| crystal | system | theory | remark | result |
|---|---|---|---|---|
| (101) surface of α-cristobalite SiO2 with 4.9 single Si-OH groups per nm² | reaction O-H* + Hf(MeCp)2Me(OMe) → O-Hf(MeCp)2Me* + MeOH (Hf(MeCp)2Me(OMe) = methoxo(methyl)bis(methylcyclopentadienyl)hafnium), lateral cell area 1.63 nm², under 10 Pa of gas | transition-state theory on ωB97M-V//r2SCAN+rVV10 | not checked against measurements | Arrhenius desorption energy E_des of the gaseous product, T = 250 °C 0.61 eV; log10(k_des/s⁻¹) of the gaseous product at 250 °C 10.3 |
| aminated m-HfO2(001) with 3.8 bridging NH2/nm² and 3.8 bridging OH/nm² | reaction O-H* + MoCl5 → O-MoCl4* + HCl, lateral cell area 1.06 nm², under 10 Pa of gas | transition-state theory on HSE06-D3(BJ)//r2SCAN+rVV10 | not checked against measurements; the slab has a lower form; with estimated vibrations | Arrhenius desorption energy E_des of the gaseous product, T = 250 °C 0.33 eV; log10(k_des/s⁻¹) of the gaseous product at 250 °C 12.5 |
| wurtzite-structure (B4) CoO(0001) with 5.7 bridging OH per nm², standing in for the native oxide of cobalt | reaction C6H11O* + H* → C6H12O at a full inhibitor layer of 3-hexyne (bound by hexyne + H* → C6H11*; 2.8 per nm²), 1.40 nm² periodic slab model | transition-state theory on r2SCAN+rVV10 | this method missed its lab check on layers' densities and losses | Arrhenius desorption energy E_des of the gaseous product, T = 250 °C 0.87 eV; log10 of the pre-exponential of the product desorption step in s⁻¹ at 250 °C 18.5; log10(k_des/s⁻¹) of the gaseous product at 250 °C 10.1 |
| bare TiN(100) slab | reaction [C8H17O3P]H* + MoCl5 → [C8H17O3P]MoCl4* + HCl at a full inhibitor layer of octylphosphonic acid (bound by OctPO3H2 → PC8H18O3* + ½ H2; 5.0 per nm²), lateral cell area 1.78 nm², under 10 Pa of gas | transition-state theory on optB88-vdW//r2SCAN+rVV10 | not checked against measurements; with estimated vibrations | Arrhenius desorption energy E_des of the gaseous product, T = 400 °C 0.65 eV; log10(k_des/s⁻¹) of the gaseous product at 400 °C 11.8 |